First-principles data

| formula | symmetry | case | method | remark | WF shift vs. the pristine surface [eV] |
|---|---|---|---|---|---|
| Al | Fm-3m | solute Si on the (111) surface, unreconstructed, with the B step (close-packed, with a triangular microfacet), on the vicinal (332) surface with terraces 13.1 Å wide, one Si per 8.5 Å of step, with Si in place of a step-edge Al atom | GGA-PBEsol | converged only to about 0.04 eV | 0.05 |
| iridium | Fm-3m | copper impurity atom on the (111) facet, unreconstructed stepped (332) surface, 12.5 Å wide terraces, close-packed B steps with triangular microfacets, one step-edge Ir replaced by Cu every 8.1 Å along the edge | GGA-PBEsol | converged only to about 0.04 eV | -0.08 |
| copper | Fm-3m | antimony impurity atom on the (111) facet, stepped (332) slab, no reconstruction, step type: B (close-packed, triangular microfacet), terrace width: 11.7 Å, coverage: 1 Sb per 7.6 Å of step, adatom site: terrace hcp | GGA-PBEsol | converged only to about 0.04 eV | -0.03 |
| molybdenum | Im-3m | magnesium impurity atom on the (110) facet, substitutional Mg on a top-layer Mo site at the step foot of unreconstructed vicinal (5 4 -1), 11.5 Å wide terraces, one Mg every 8.1 Å along the [1-11] step direction | GGA-PBEsol | converged only to about 0.04 eV | 0.01 |